Simulation summary

With a fit to the RPA's screening (on r2SCAN's bands), we obtain for Mg3Hg4Cd8SnS16 (Pm) an inverse range of the screening of 1.21 Å⁻¹.

With a fit to the RPA's screening (on r2SCAN's bands), we obtain for Li2Sr3CaY2Mg10N12 (P3m1) an inverse range of the screening of 1.31 Å⁻¹.

With a fit to the RPA's screening (on r2SCAN's bands), we obtain for CsNaF2 (Pnma) an inverse range of the screening of 1.35 Å⁻¹.

With a fit to the RPA's screening (on r2SCAN's bands), we obtain for Zn2SnSiP4 (I-4) an inverse range of the screening of 1.24 Å⁻¹.